DFT results

Formula; Method; Remark; E_a from the adsorbed reactant [eV]
reaction Ru(C2H5)(Cp)* → Ru(Cp)* + C2H5* on Ru(10-11); rev-vdW-DF2; "this method missed its lab check; the barrier may be far too high, as the path may not begin at the reactant's lowest pose"; 0.76
the reaction MoOI2* → MoOI* + I* on Mo(321); r²SCAN+rVV10//rev-vdW-DF2; "the same calculation in rev-vdW-DF2 missed its lab check; a bond is so stretched that an adsorbate may be little more than its pieces"; 0.05